HSE06 ΔSCF on r2SCAN+rVV10 geometries predicts that an N atom (in C10H18HfNO; bonded to 2 C and Hf) of the adsorbed product of the step O-Hf(C5H5)(NMe2)2* + iPrOH → O-Hf(C5H5)(NMe2)(OiPr)* + HNMe2 (earlier: HfCp(NMe2)3 binds at O-H and loses NMe2 as HNMe2) on silanol-terminated SiO2 (α-cristobalite, (101) face) with 4.9 single ≡Si–OH sites per nm² (adsorbed at an areal density of 0.61/nm²) (remark: its lab check passed, but had no case like this; the product may have lower forms) has a N 1s core-level binding energy (CLBE, from the surface's pre-adsorption vacuum level, aligned to one measured peak) of 403.22 eV.
r2SCAN ΔSCF on r2SCAN+rVV10 geometries predicts that an N atom (bonded to 2 C and Hf; accepting an H bond from O; one of 2 alike) of intact adsorbed Hf(NMe2)4 on amorphous InGaZnO4 bearing 6.9 OH groups per square nanometer (adsorbed at an areal density of 0.86/nm²) (remark: its lab check passed, but had no case like this; one small patch, and a learned potential made the glass; the surface is metastable, as it has a lower form) has a N 1s core-level binding energy (CLBE, from the surface's pre-adsorption vacuum level, aligned to one measured peak) of 402.50 eV.
PBEsol ΔSCF on r2SCAN+rVV10 geometries predicts that a surface N atom (bonded to 4 Al; 2.5 Å below the surface's top heavy atom; one of 5 alike) of AlN(0001), with three F for every four top Al atoms (remark: its lab check passed, but had no case like this; the slab has an unscreened polarization field) has a N 1s core ionization energy (vacuum-level reference, calibrated using one measured peak) of 403.05 eV.
r2SCAN ΔSCF on r2SCAN+rVV10 geometries gives an N atom (in C7H13HfN2; bonded to 2 C and Hf; accepting an H bond from N) of the adsorbed product of the step N-Hf(C5H5)(NMe2)2* + NH3 → N-Hf(C5H5)(NH2)(NMe2)* + HNMe2 (earlier: HfCp(NMe2)3 binds at N-H and loses NMe2 as HNMe2) on Si3N4(0001) (β phase, NH2: 6.0 nm⁻², NH: 6.0 nm⁻²) (adsorbed at an areal density of 0.67/nm²) (remark: its lab check passed, but had no case like this; the product may have lower forms) a N 1s core-level binding energy (CLBE, from the surface's pre-adsorption vacuum level, aligned to one measured peak) of 401.83 eV, a N 1s relative binding energy (substrate line set to zero) of 1.41 eV, an initial-state contribution to the N 1s core-level shift relative to the substrate peak of 1.05 eV and a final-state component of the N 1s CLS (referenced to the substrate line) of 0.36 eV.
HSE06 ΔSCF on r2SCAN+rVV10 geometries gives an N atom (bonded to H and 2 C, and to Al of the surface) of intact adsorbed HNMe2 on amorphous Al2O3 bearing 7.2 OH groups per square nanometer (adsorbed at an areal density of 0.90/nm²) (remark: one small patch, and a learned potential made the glass; the surface is metastable, as it has a lower form) a N 1s core-level binding energy (CLBE, from the surface's pre-adsorption vacuum level, aligned to one measured peak) of 405.97 eV.
r2SCAN ΔSCF on r2SCAN+rVV10 geometries gives an N atom (in C10H31N5Ta; bonded to 2 C and Ta; one of 4 alike) of reacted Ta(NMe2)5 (turned into C10H31N5Ta (with H from the slab, on Hf and O)) on hydroxylated (-111) face of monoclinic-phase HfO2 bearing 2.3 terminal and 2.3 bridging OH groups per square nanometer (adsorbed at an areal density of 0.76/nm²) (remark: its lab check passed, but had no case like this; other products may be lower) a N 1s core-level binding energy (CLBE, from the surface's pre-adsorption vacuum level, aligned to one measured peak) of 402.31 eV.
HSE06 ΔSCF on r2SCAN+rVV10 geometries predicts that an N atom (bonded to 2 C and Al; one of 4 alike) of gaseous tris(dimethylamido)aluminium dimer ([Al(NMe2)3]2) (molecule in isolation) (remark: its lab check passed, but lacked some of these elements) has a N 1s core ionization energy (vacuum-level reference, calibrated using one measured peak) of 402.96 eV and a N 1s core-level shift with respect to N bound to 3 H atoms in gaseous NH3 of -2.56 eV.
LAK ΔSCF on r2SCAN geometries gives an N atom (bonded to 5 Ta at 2.15 to 2.36 Å; in the electrode's outer plane) in a stack of amorphous HfO2 sandwiched between TaN(001) electrodes with 4.8 additional O atoms/nm² (remark: atoms' shifts narrowly missed their lab check; one small model of the interface; the stack has a lower, rebuilt form) a N 1s XPS peak position in binding energy (EF = 0, calibrated to one measured peak) of 397.24 eV and a N 1s core-level shift (CLS) with respect to the mean line inside the electrode of -0.73 eV.
PBEsol ΔSCF on r2SCAN+rVV10 geometries gives an N atom (in C6H6N; bonded to H and C, and to 2 Mo of the surface) of the adsorbed product of the step aniline → NHPh* + H* (aniline dissociates at a bond to H) on bare Mo(110) (coverage 0.89 per nm²) (remark: its lab check passed, but had no case like this; the product may have lower forms) a BE(N 1s) relative to the Fermi edge with single-line experimental calibration of 398.63 eV.
RPBE ΔSCF on r2SCAN+rVV10 geometries gives an N atom (bonded to C and Ta) of gaseous (tert-butylimido)tris(diethylamido)tantalum (Ta(NtBu)(NEt2)3) (molecule in isolation) (remark: its lab check passed, but lacked some of these elements) a N 1s core ionization energy (vacuum-level reference, calibrated using one measured peak) of 401.47 eV and a N 1s core-level shift with respect to N bound to 3 H atoms in gaseous NH3 of -4.05 eV.
PBEsol ΔSCF on r2SCAN+rVV10 geometries gives an N atom (in C6H18HfN3; bonded to 2 C and Hf; one of 2 alike) of the adsorbed product of the step Hf(NMe2)4 → Hf(NMe2)3* + NMe2* on clean Al(111) (adsorbed at an areal density of 0.91/nm²) (remark: its lab check passed, but had no case like this; the product may have lower forms; the hole is probably overscreened in this small cell) a BE(N 1s) relative to the Fermi edge with single-line experimental calibration of 398.43 eV.
r2SCAN ΔSCF on r2SCAN+rVV10 geometries gives an N atom (bonded to 3 F, and to Ti of the surface) of intact adsorbed NF3 on clean TiN(100) (adsorbed at an areal density of 0.86/nm²) (remark: its lab check passed, but had no case like this; at best metastable, as a reacted form is lower) a BE(N 1s) relative to the Fermi edge with single-line experimental calibration of 405.15 eV, a N 1s relative binding energy (substrate line set to zero) of 7.93 eV, an initial-state contribution to the N 1s core-level shift relative to the substrate peak of 9.27 eV and a final-state component of the N 1s CLS (referenced to the substrate line) of -1.34 eV.
r2SCAN ΔSCF on r2SCAN+rVV10 geometries gives an N atom (in C2H6N; bonded to 2 C, and to Zn of the surface) of the adsorbed product of the step Hf(NMe2)4 → Hf(NMe2)3* + NMe2* on unfunctionalized (10-10) face of ZnO in the wurtzite structure (adsorbed at an areal density of 0.75/nm²) (remark: its lab check passed, but had no case like this; the product may have lower forms) a N 1s core-level binding energy (CLBE, from the surface's pre-adsorption vacuum level, aligned to one measured peak) of 402.29 eV.
PBEsol ΔSCF on r2SCAN geometries gives an N atom (bonded to 5 Ti at 2.10 to 2.20 Å and 1 Hf at 2.66 Å; in the electrode's outer plane) in a stack of amorphous HfO2 sandwiched between TiN(001) electrodes with 5.2 additional O atoms/nm² (remark: atoms' shifts narrowly missed their lab check; one small model of the interface; the stack has a lower, rebuilt form) a N 1s XPS peak position in binding energy (EF = 0, calibrated to one measured peak) of 396.84 eV, a N 1s core-level shift (CLS) with respect to the mean line inside the electrode of -0.66 eV, an initial-state ΔBE(N 1s) vs. mean line in the electrode interior of -0.54 eV and a N 1s ΔBE (screening contribution, vs. electrode-interior average) of -0.12 eV.
r2SCAN ΔSCF on r2SCAN+rVV10 geometries predicts that an N atom (in C2H6N; bonded to 2 C, and to Ti of the surface) of reacted Ta(NMe2)5 (split into C8H24N4Ta (on Si and Ti) and C2H6N (on Ti)) on clean C54 TiSi2(001) surface (adsorbed at an areal density of 0.64/nm²) (remark: its lab check passed, but had no case like this; the thin slab distorts; the surface is metastable, as it has a lower form; other products may be lower) has a BE(N 1s) relative to the Fermi edge with single-line experimental calibration of 397.64 eV.
RPBE ΔSCF on r2SCAN+rVV10 geometries predicts that an N atom (bonded to H and 2 C, and to Al of the surface) of intact adsorbed pyrrole on bare RuAl(110) (coverage 1.00 per nm²) (remark: its lab check passed, but had no case like this) has a BE(N 1s) relative to the Fermi edge with single-line experimental calibration of 399.64 eV.